Computed values

* Sc2AgGa2 (space group P4/mbm), neutral H interstitial, 30-atom cell, from the pure elements: DFT (r2SCAN) formation enthalpy -0.39 eV
* monoclinic Ca<sub>2</sub>IrGaO<sub>6</sub> (space group C2/m): DFT (r2SCAN) average distance from Ca to its 12 nearest neighbors 2.737 Å
* orthorhombic Ag<sub>2</sub>Te<sub>3</sub> (001) surface (space group Immm), 9.9 Å film: r2SCAN+SOC (remark: doubtful) density of states within about 0.2 eV of the Fermi energy 0.228 states/eV per atom
* tetragonal ordered Ag<sub>3</sub>In<sub>0.25</sub>Al<sub>0.75</sub> (space group P4/mmm), neutral N interstitial, 32-atom cell: SG4 density of states within about 0.4 eV of the Fermi energy 0.301 states/eV per atom
* rhombohedral YPt<sub>4</sub>GaAl<sub>2</sub> (space group R-3m), Zn at the Ga position, 1 in 4: hybrid DFT (HSE06) energy of substitution 0.20 eV
* triclinic ordered Ta<sub>1.5</sub>Nb<sub>0.5</sub>O<sub>5</sub> (space group P1), neutral Ta vacancy defect (site 1 of 3), 28-atom cell: optB86b-vdW net magnetic moment of the simulation cell (spin only) 1 μ_B, maximum spin magnetic moment on a single atom 0.381 μ_B
* triclinic ReCr<sub>5</sub> (space group P-1): DFT-PBEsol calculated VBM–CBM gap 0.00 eV
* hexagonal Cr<sub>2</sub>N, W at the Cr position, 1 in 18: PET-OMat-S (machine-learned potential) energy of substitution 0.76 eV